We ran rev-vdW-DF2//r2SCAN+rVV10 on the etch step (*O)3SiF + HF(g) + HF(g) → (*O)2SiF2 + *OH + HF(g) (HF breaking the Si-O back bond, with a second HF as the proton's relay) on a-SiO2 with 4.1 OH/nm² (at a site where one Si atom starts bonded to F at 1.59, O at 1.60, O at 1.62, O at 1.63 Å, 1.45 nm² cell) (remark: not checked against measurements; a better way to the gas may need less; one patch of a glass that a learned potential made; one site of one small amorphous model; the reference surface relaxed to a lower form; the surface is metastable, as it has a lower form) and found that its energy to desorb the gaseous product is 0.43 eV.